Simulation summary

Q: What does r2SCAN+rVV10 give for the band of the scissor of NH2 bonded to N and Ru (one mode per cell) at the reacting site after the step O-Ru(EtCp)* + N2H4 → O-Ru(NHNH2)* + EtCpH (earlier: Ru(EtCp)(dmpd) binds at O-H and loses dmpd as Hdmpd; dmpd = 2,4-dimethylpentadienyl) on low-cristobalite SiO<sub>2</sub>(101) (single-silanol coverage: 4.9 nm⁻²) (cell area 1.6 nm²) (remark: such values missed their lab check in r2SCAN+rVV10; the product may have lower forms)?
A: The harmonic normal-mode frequency is 1629 cm⁻¹ and the harmonic frequency of the deuterated isotopologue (D replacing H) is 1208 cm⁻¹.